{"compound": "gas-phase protonolysis of CpTa(CO)4 by HI, giving TaI(CO)₄ and CpH", "method": "PBE0-D3(BJ)//ωB97X-D3(BJ)", "remark": "the same calculation in ωB97M-V missed its lab check on activation energies; DFT didn't confirm the whole path; part of the path wasn't followed, so the barrier may be higher", "transition-state enthalpy at 298 K (relative to the separated reactants, singlet path) [kJ/mol]": 121.7}
{"compound": "β-Si₃N₄(101̄0) with 4.5 NH₂/nm² and 4.5 NH/nm²", "system": "band of the C-H stretch of CH3 bonded to N (the higher in wavenumber of 2 such; one mode per cell) at the reacting site after the step N-H* + Hf(NMe2)4 → N-Hf(NMe2)3* + HNMe2, lateral cell size 1.3 nm²", "method": "r²SCAN+rVV10", "remark": "the product may have lower forms", "mean length of the stretching bonds [Å]": 1.094, "Cartesian force constant between the bond's two atoms (along the bond) [eV/Å²]": 29.2}
{"compound": "cubic GaAs", "system": "complex formed by a Se-for-As substitution and a H interstitial defect (Se_As–Hᵢ), charge 0, C3v symmetry, local vibrational mode: the highest of 2, mainly a stretch of Ga-H", "method": "r2SCAN meta-GGA", "share of the mode's kinetic energy (on the defect's H)": 0.99, "angle of the motion from a ⟨111⟩ direction (for the defect's H) [degrees]": 0}
{"compound": "Ru(0001) with no preadsorbed species", "system": "band of the rock of CH2 bonded to C and Zn (one mode per cell) at the reacting site after the step ZnEt2 → ZnEt* + Et*, lateral cell size 1.0 nm²", "method": "DFT (PBEsol)", "remark": "not checked against measurements; the product may have lower forms", "infrared intensity (per cell, field normal to the surface) [km/mol]": 0.0}
{"compound": "surface reaction MoBr₄* → MoBr₃* + Br* on silicon-terminated tetragonal MoSi₂(112) precovered with 6.5 CH₃/nm²", "system": "simulation cell of 1.24 nm² in the surface plane", "method": "RPBE//rev-vdW-DF2", "remark": "the surface itself rearranges; the layer rearranges into a higher form than its reference, and a lower one may exist; an adsorbed state may be short-lived; the layer has a lower arrangement that the search missed; may include a further rebuilding of the surface; the reactant is unbound in this method, so this means little", "activation barrier from the adsorbed reactant [eV]": 3.13}
{"compound": "amorphous In-Ga-Zn oxide (In:Ga:Zn = 3:2:1)", "system": "O atom (bonded to 1 In, 1 Ga and 2 Zn at 1.83 to 2.29 Å), defect-free, quenched sample 3", "method": "r²SCAN with semicore states", "remark": "such values missed their lab check; a learned potential made the glass", "quadrupole coupling C_Q of ¹⁷O [MHz]": -2.66}
{"compound": "rutile SnO₂", "system": "Ca-for-Sn substitution (Ca_Sn), charge -1, spin 1/2, about Cs symmetry, nucleus: Sn with 6 O at 2.05 to 2.07 Å, 4.72 Å from the atom with the most spin, mean of 2 alike", "method": "HSE06 hybrid DFT", "net spin on the atom (in its Voronoi cell) [electrons]": 0.000, "net d spin on the atom (in its PAW sphere) [electrons]": 0.001}
{"compound": "surface reaction HCOOH* → CHOH* + O* over Mo(110) in the presence of 2.3 adsorbed acac groups per nm²", "system": "1.75 nm² cell, acac: acetylacetonate", "method": "harmonic transition-state theory on optB88-vdW//rev-vdW-DF2", "remark": "the same calculation in rev-vdW-DF2 missed its lab check on clean surfaces' barriers; the layer has a lower arrangement that the search missed", "log10 of the forward rate constant in s⁻¹ (200 °C)": 12.4, "log10 of the forward rate constant in s⁻¹ (300 °C)": 12.5, "log10 of the forward rate constant in s⁻¹ (400 °C)": 12.6, "log10 of the backward rate constant in s⁻¹ (300 °C, per site at unit coverages)": -0.1}
{"compound": "polar orthorhombic (Pca21) ZrO2", "system": "clamped to the polar phase's (101) plane at -3% biaxial strain, in its own lowest orientation", "method": "HSE06 on r²SCAN+rVV10 geometries", "remark": "not checked against measurements", "energy relative to the polar Pca21 film [meV per formula unit]": 0.0}
{"compound": "extra beryllium atom in fluorosilicate glass (SiOF) with F content of 7%", "system": "+1 charge state, Fermi level at the middle of the gap, averaged over supercells using the most stable site in each", "method": "r2SCAN meta-GGA", "remark": "not checked against measurements; the glass is a bond-switching model", "solution energy (against bulk Be) [eV]": 1.77, "solution energy (against a free Be atom) [eV]": -2.02}
{"compound": "rhombohedral LaAlO₃", "space_group": "R3̄c", "system": "N interstitial defect (Nᵢ), Δμi = 0 for all elements, relative to the elemental phases", "method": "HSE06 hybrid DFT", "remark": "a lower state may be missing; the guest may have taken a host atom's site; not checked against measurements", "formation energy with Fermi level at valence band top (charge -3) [eV]": 17.22}
{"compound": "Zn4SeS3", "space_group": "P-43m", "system": "interstitial C, an ordered alloy", "method": "r2SCAN meta-GGA", "distance from the C atom to its nearest neighbour, S (charge +2) [Å]": 1.53, "distance from the C atom to its nearest neighbour, S (charge +1) [Å]": 1.60, "distance from the C atom to its nearest neighbour, S (charge -1) [Å]": 1.73}
{"compound": "4H-SiC:V (P63mc, [V] = 3.0×10²¹ cm⁻³, 6.25% of Si sites)", "system": "periodic array of neutral dopants, site beside 4 C (quasi-cubic), at the undoped r2SCAN lattice, no spin-orbit coupling", "method": "r2SCAN meta-GGA", "remark": "not checked against measurements", "mean energy of the lowest majority-spin V d level in the conduction band (above the valence band edge) [eV]": 3.06, "bottom of the lowest majority-spin V d level in the conduction band (above the valence band edge) [eV]": 2.43, "top of the lowest majority-spin V d level in the conduction band (above the valence band edge) [eV]": 3.55, "filling of the lowest majority-spin V d level in the conduction band [%]": 0.0, "share on V of the lowest majority-spin V d level in the conduction band [%]": 61}
{"compound": "alpha-Ge", "system": "complex formed by a substitutional Al atom and a substitutional S atom (Al_Ge–S_Ge), most favourable atomic arrangement for each defect charge", "method": "HSE06 hybrid DFT", "change in formation energy at a hydrostatic volume change of -1.5% (charge +1, Fermi level at the valence band top) [meV]": 12, "change in formation energy at a hydrostatic volume change of +1.5% (charge +1, Fermi level at the valence band top) [meV]": -13, "change in formation energy at -2% biaxial strain in the (001) plane in the most favourable orientation (charge +1, Fermi level at the valence band top) [meV]": 106, "change in formation energy at +2% biaxial strain in the (001) plane in the most favourable orientation (charge +1, Fermi level at the valence band top) [meV]": 141, "change in formation energy at -1% strain under uniaxial stress along [110] in the most favourable orientation (charge +1, Fermi level at the valence band top) [meV]": 66, "change in formation energy at +1% strain under uniaxial stress along [110] in the most favourable orientation (charge +1, Fermi level at the valence band top) [meV]": 30}
{"compound": "monoclinic-phase (001) HfO₂ on top of a-SiO₂", "system": "O atom (bonded to 1 Si at 1.61 Å and 2 Hf at 2.20 to 2.21 Å; 2.4 Å from the defect's centre; 0.1 Å into the amorphous SiO2 from the interface) at an O vacancy (charge 0; 0.7 Å into the monoclinic HfO2 from the interface) in a stack", "method": "HSE06 ΔSCF", "remark": "atoms' shifts narrowly missed their lab check; one small model of the interface", "core-level O 1s binding-energy shift (relative to the same atom without the defect) [eV]": 0.30}
{"compound": "splitting of surface-bound SiH₃Cl into surface-bound SiH₂Cl and H on the Ni/Si-terminated (111) face of NiSi already carrying 2.6 PF₃ adsorbates per square nanometer", "system": "simulation cell of 1.16 nm² in the surface plane", "method": "rev-vdW-DF2", "remark": "this method missed its lab check on clean surfaces' barriers", "reverse activation barrier from the separately adsorbed products [eV]": 1.89, "energy of the transition state relative to the gas-phase reactant [eV]": 0.14}